Formula, Space group, Case, Theory, Result
YNiSn (10-10) surface, P-62m, "YNiSn termination above Sn and, on the other side, Sn termination above Ni", r²SCAN, surface energy averaged over both terminations 1.37 J m⁻²; directionally averaged mean tensile surface stress f 1.3 N/m
Y2MnCoSi2C (001) surface, Cm, "YSi termination above Co and, on the other side, YSi termination above Mn", r²SCAN, surface energy averaged over both terminations 1.32 J m⁻²; directionally averaged mean tensile surface stress f 1.6 N/m
Ti3Pt4Bi2Sb2 (001) surface, I-42m, "half a layer of Pt termination above Sb and, on the other side, half a layer of Pt termination above TiBi2", r²SCAN, surface energy averaged over both terminations 1.39 J m⁻²; directionally averaged mean tensile surface stress f 1.1 N/m
Mg2HgZnSe4 (001) surface, I-42m, half a layer of HgZn termination above 2 Se, r²SCAN+rVV10, surface energy averaged over both terminations 0.64 J m⁻²; directionally averaged mean tensile surface stress f 0.0 N/m
ScTiN2 (10-11) surface, R-3m, "Sc termination above N and, on the other side, N termination above Ti", r²SCAN, surface energy averaged over both terminations 2.68 J m⁻²; directionally averaged mean tensile surface stress f 0.2 N/m
V4AlC2P (0001) surface, P-6m2, "V termination above C and, on the other side, Al termination above V", r²SCAN, surface energy averaged over both terminations 2.40 J m⁻²; directionally averaged mean tensile surface stress f 0.9 N/m
Ba3SrF8 (110) surface, I4/mmm, "BaSrF4 termination above Ba2F4 and, on the other side, Ba2F4 termination above BaSrF4", r²SCAN, surface energy averaged over both terminations 0.52 J m⁻²; offset of occupied surface levels above the VB edge 0.52 eV; directionally averaged mean tensile surface stress f 0.3 N/m
chalcopyrite MgSnAs2 (101) surface, -, "As termination above Mg, As and Sn and, on the other side, Mg termination above As and Sn", r²SCAN+rVV10, surface energy averaged over both terminations 0.97 J m⁻²; directionally averaged mean tensile surface stress f 1.7 N/m
TaCo3 (01-12) surface, R-3m, "TaCo termination above 2 Co and, on the other side, 2 Co termination above TaCo", r²SCAN, surface energy averaged over both terminations 2.66 J m⁻²; directionally averaged mean tensile surface stress f 2.8 N/m
Cd2TeSe (01-18) surface, R3m, Cd2TeSe termination above Cd2TeSe, r²SCAN+rVV10, surface energy averaged over both terminations 0.39 J m⁻²; directionally averaged mean tensile surface stress f 0.3 N/m
PrMn4Al8 (100) surface, I4/mmm, "PrAl4 termination above Al and, on the other side, Al termination above Al and 4 Mn", r²SCAN, surface energy averaged over both terminations 1.45 J m⁻²; directionally averaged mean tensile surface stress f 0.4 N/m
Ti2In5 (100) surface, P4/mbm, "In termination above In and Ti and, on the other side, In termination above Ti", r²SCAN, surface energy averaged over both terminations 1.05 J m⁻²; directionally averaged mean tensile surface stress f 1.0 N/m
Sb16Te3 (10-14) surface, R-3m, "Sb termination above Sb, Sb, Sb and Te", r²SCAN+rVV10, surface energy averaged over both terminations 0.48 J m⁻²; directionally averaged mean tensile surface stress f 1.0 N/m
spinel copper thiochromite (100) surface, -, "Cr2S4 termination above Cu and, on the other side, Cu termination above Cr2S4", r²SCAN, surface energy averaged over both terminations 0.77 J m⁻²; directionally averaged mean tensile surface stress f -0.2 N/m
LaIrGe (101) surface, I41md, "half a layer of La termination above La and Ir and, on the other side, half a layer of La termination above Ge", r²SCAN, surface energy averaged over both terminations 1.33 J m⁻²; directionally averaged mean tensile surface stress f 0.8 N/m
cubic barium bismuth oxide (211) surface, Fm-3m, half a layer of BaBiO termination above 2 O, r²SCAN, surface energy averaged over both terminations 0.74 J m⁻²; directionally averaged mean tensile surface stress f 1.0 N/m
InGaAlSb3, Imm2, "(001) surface, ending in In over Sb and Al and, on the other side, ending in Sb over Ga, Sb and Al", r²SCAN+rVV10, surface energy averaged over both terminations 0.90 J m⁻²; directionally averaged mean tensile surface stress f 0.6 N/m
La2Cu2In (110) surface, P4/mbm, "La termination above 2 In and, on the other side, Cu termination above La2Cu2", r²SCAN, surface energy averaged over both terminations 1.05 J m⁻²; directionally averaged mean tensile surface stress f 0.9 N/m
Cu2CdGeTe2Se2, Fmm2, "(111) surface, ending in half a plane of Se over Cu and, on the other side, ending in half a plane of Se over Cd", r²SCAN+rVV10, surface energy averaged over both terminations 0.62 J m⁻²; directionally averaged mean tensile surface stress f 0.3 N/m
lambda-MoFe2 (10-11) surface, -, "2 Fe termination above Fe and, on the other side, Mo termination above MoFe", r²SCAN, surface energy averaged over both terminations 2.83 J m⁻²; directionally averaged mean tensile surface stress f 2.6 N/m
4H-BaRuO3, P63/mmc, "(10-11) surface, ending in BaO3 over Ba and, on the other side, ending in Ba over O", r²SCAN, surface energy averaged over both terminations 1.20 J m⁻²; directionally averaged mean tensile surface stress f 0.3 N/m
ScPd2Ga, Fm-3m, "(111) surface, ending in Sc over Pd and, on the other side, ending in Pd over Ga", r²SCAN, surface energy averaged over both terminations 1.50 J m⁻²; directionally averaged mean tensile surface stress f 2.6 N/m
Mo3Pd2N, P4132, "(111) surface, ending in Mo3N over Pd and, on the other side, ending in Pd over 3 Pd", r²SCAN, surface energy averaged over both terminations 2.56 J m⁻²; directionally averaged mean tensile surface stress f 2.1 N/m
Ba2BiO4 (001) surface, P1, "O termination above O, 2 Ba and 2 O and, on the other side, O termination above O, 2 Ba and O", r²SCAN, surface energy averaged over both terminations 0.60 J m⁻²; directionally averaged mean tensile surface stress f 0.7 N/m
Pr2AlGe6 (110) surface, C2/m, "2 Ge termination above 2 Ge and, on the other side, Ge termination above Pr", r²SCAN, surface energy averaged over both terminations 0.86 J m⁻²; directionally averaged mean tensile surface stress f 1.1 N/m
Cu2HgSnSe3S, Cm, "(11-1) surface, ending in S over Cu and, on the other side, ending in Hg over Se", r²SCAN, surface energy averaged over both terminations 0.49 J m⁻²; directionally averaged mean tensile surface stress f 0.7 N/m
Ag3CuIn4Te8 (001) surface, P-4, "half a layer of Te termination above AgIn, 2 Te and CuIn and, on the other side, half a layer of Te termination above AgIn, 2 Te, AgIn, 2 Te and CuIn", r²SCAN+rVV10, surface energy averaged over both terminations 0.62 J m⁻²; directionally averaged mean tensile surface stress f 0.5 N/m
Mg2Ga (0001) surface, P-62c, "half a layer of Ga termination above 3 Mg and, on the other side, half a layer of Ga termination above Mg3Ga", r²SCAN, surface energy averaged over both terminations 0.83 J m⁻²; directionally averaged mean tensile surface stress f 0.7 N/m
Cu2ZnSnSeS3 (11-1) surface, P1, "Cu termination above SnS2 and, on the other side, S termination above CuZn", r²SCAN, surface energy averaged over both terminations 0.55 J m⁻²; directionally averaged mean tensile surface stress f 0.5 N/m
Ca3Ni4Si4, I-43m, "(100) surface, ending in 3 Ca over 2 Ni and, on the other side, ending in 2 Ni over 2 Si", r²SCAN, surface energy averaged over both terminations 1.48 J m⁻²; directionally averaged mean tensile surface stress f 0.5 N/m
BaGeS3 (100) surface, P21/c, S termination above Ba, r²SCAN+rVV10, surface energy averaged over both terminations 0.37 J m⁻²; offset of occupied surface levels above the VB edge 0.21 eV; directionally averaged mean tensile surface stress f 0.5 N/m
MgMnIn4Se8 (0001) surface, R3m, "2.5 Se (out of 4 Se) termination above 3 In and, on the other side, 1.5 Se (out of 4 Se) termination above In", r²SCAN+rVV10, surface energy averaged over both terminations 0.76 J m⁻²; directionally averaged mean tensile surface stress f 0.2 N/m